Calculated properties

With PET-MAD-S 1.6 (machine-learned potential), we obtain for orthorhombic Nb2Pd (Fmmm) (-0.5% biaxial strain parallel to (100)) (remark: without LO-TO splitting) a top zone-centre optical mode of 221 1/cm.

Calculations on orthorhombic BeSiAs2 (Pna2_1) with HSE06 yield a density of 4.116 g cm⁻³, a mean nearest-neighbour distance of 2.274 Å, a cell length a of 6.488 Å, a cell length b of 7.504 Å, a c-axis length of 6.196 Å and a mean bond length between the As site and its 4 nearest neighbours of 2.306 Å.

Calculations on rhombohedral V4Si3Ge (R3) with PBEsol (remark: without LO-TO splitting) yield a top zone-centre optical mode of 462 1/cm.

Calculations on rhombohedral ScIn2AlN4 (R-3m) ((0001) in-plane biaxial strain of +3.6%, no out-of-plane cell relaxation) with r2SCAN yield an energy difference ΔE with respect to the unstrained lattice of 43.33 meV/atom and a mean in-plane stress σ∥ (positive = tensile) of 16.18 GPa.

With PBEsol, we obtain for tetragonal ZrCuAl5 (P4/mmm) a density of states N(E) averaged over approximately EF ± 0.2 eV of 0.470 states/eV per atom, a polycrystalline shear modulus in the Voigt-Reuss-Hill approximation of 49.72 GPa, a Young's modulus E in the Hill approximation of 128.7 GPa, an elastic stiffness constant C11 of 190.1 GPa, an elastic stiffness constant C12 of 39.08 GPa and an elastic stiffness constant C13 of 88.84 GPa.

With HSE06, we obtain for tetragonal Au4Si (I-42m) a computed energy band gap of 0.00 eV.

Calculations on tetragonal Ba2AuSb (P4/mmm) with HSE06 yield a computed energy band gap of 0.00 eV.

With HISS, we obtain for rhombohedral In3Al2AsSb4 (R3m) a computed energy band gap of 0.66 eV.

Calculations on ZrSnPtS6 (P3m1) (+2.25% shear strain between [1-100] and [0001]) with LDA yield a computed lowest direct band-gap energy E_dir of 1.111 eV.

With WC, we obtain for RbLaSTe (R3m) an average electron effective mass of 0.62 m_e.

With HSE06, we obtain for HfTiMoPd (P4mm) a density of states N(E) averaged over approximately EF ± 0.2 eV of 0.484 states/eV per atom and an average electron speed at the Fermi level of 5.002 10⁵ m/s.

Calculations on TiMoRu3Ir3 (P4mm) with PBEsol yield an elastic stiffness constant C33 of 459.7 GPa, an elastic stiffness constant C44 of 227.2 GPa, a Poisson's ratio (Hill) of 0.272, a speed of sound (longitudinal, polycrystalline) of 6.014 km s⁻¹, a polycrystalline shear wave velocity of 3.364 km s⁻¹ and a Debye temperature derived from elastic moduli of 462.5 K.

Calculations on tetragonal CaOs2As2 (I4/mmm) with PBEsol yield a room-temperature resistivity of 35.9 μΩ cm.

With LDA, we obtain for ZrTaSi (I4/mmm) a heat of formation of -0.76 eV/atom.

Calculations on hexagonal RuB (P-6m2) with optB88-vdW yield a density of states N(E) averaged over approximately EF ± 0.2 eV of 0.293 states/eV per atom, an average electron speed at the Fermi level of 6.342 10⁵ m/s, a ħω_p (directional average) of 5.721 eV, a Drude plasma frequency for light polarized in the basal plane of 6.529 eV, a ħω_p,c of 3.599 eV and a ⟨ρλ⟩ (orientational average) of 10.42 10⁻¹⁶ Ω m².

Calculations on orthorhombic GaAl2B2As5 (Imm2) with PBEsol yield a heat of formation of -0.08 eV/atom.

With SCAN0, we obtain for monoclinic SeF4 (P2_1) (pressurized to 1 GPa) a computed energy band gap of 6.80 eV.

Calculations on vacancy-ordered double perovskite Cs2HfBr6 (Fm-3m) with DD-r2SCANH+SOC yield a computed energy band gap of 5.81 eV.

With PET-OMat-S (machine-learned potential), we obtain for CoAu2CuSn2 (Immm) (+1.5% uniaxial strain along [100]) (remark: not the ground state; without LO-TO splitting) a top zone-centre optical mode of 181 1/cm.

Calculations on tetragonal BaMn2PAs (I4mm) with M06-SX yield a largest on-site spin moment of 3.859 μB.

With r2SCAN, we obtain for orthorhombic Ca4SeTe3 (Cmmm) (+3% strain along [010], no Poisson relaxation) an energy difference ΔE with respect to the unstrained lattice of 7.281 meV/atom and a uniaxial stress (tension positive) of 2.365 GPa.

With HSE06, we obtain for MgZn7O8 (P3m1) (+3% biaxial strain in the (0001) plane, other dimensions held) a computed lowest direct band-gap energy E_dir of 2.696 eV.

Calculations on Sr2PdPtH8 (C2/m) with PBEsol yield a min. optical phonon freq. at Γ (imag. as negative) of 66.35 1/cm.

Calculations on rhombohedral PdPtH6 (R-3) with PBEsol yield a bulk modulus B of 38 GPa.

With HSE06, we obtain for La2AlSi (Amm2) a heat of formation of -0.70 eV/atom.

With HSE06, we obtain for hexagonal TiWInC (P6_3mc) a density of states N(E) averaged over approximately EF ± 0.2 eV of 0.311 states/eV per atom.

With PBEsol, we obtain for GaAl2BP4 (R3m) (-1.2% biaxial strain in the (0001) plane) (remark: doubtful) a direction-averaged optical dielectric constant of 9.660 and a static refractive index n(0) averaged over directions of 3.108.

With HSE06, we obtain for tetragonal W2Ni (I4/mcm) a density of states N(E) averaged over approximately EF ± 0.4 eV of 0.672 states/eV per atom.

Calculations on triclinic MgBeSn2P2As2 (P1) with DD-r2SCANH yield a computed energy band gap of 1.60 eV.

With rVV10, we obtain for monoclinic AuAsTe (Cm) a heat of formation of 0.01 eV/atom.

With LDA, we obtain for FeO4 (I-42m) (at 6 GPa) a cell volume per atom of 10.1 Å3/atom.

Calculations on trigonal B4NP3 (P3m1) with LDA yield a cell volume per atom of 10.0 Å3/atom.